Simulation summary

CdZnGeO4 in Cm, #8, V(O) (q = 0) (site 1 of 8), supercell size: 28 atoms | DD-PBE0 | calculated maximum bandgap in the neighbourhood of the Fermi energy: 2.210 eV | calculated energy gap between occupied and unoccupied states: 2.210 eV
Co2Cu5 in C2/m, #12, (100)-oriented surface, 8.2 Å thick film | r2SCAN meta-GGA | net magnetic moment μ: 0.5 Bohr magnetons per atom